First-principles data

monoclinic Ge$_{2}$C$_{3}$ [C2/m] (on the lattice of Si2C3) was studied in hybrid DFT (HSE06), where its calculated direct band gap equals 1.540 eV.
Within WC, trigonal Ga$_{3}$InP$_{2}$Sb$_{2}$ [P3m1] (on the lattice of InAl3P2Sb2) is found to have a density of states within about 0.2 eV of the Fermi energy of 0.046 states/eV per atom.
Within PBEsol+DMFT, orthorhombic WTiGe$_{2}$Si$_{2}$ [F222] is found to have a largest paramagnetic-state d-shell local moment at long times of 0.103 μB, a largest instantaneous d-electron local moment of 1.632 μB and a mass enhancement factor of 1.064.
orthorhombic CuSbSe [Pmn2$_{1}$] was studied in hybrid DFT (HSE06), where its calculated E$_{gap}$ equals 0.00 eV.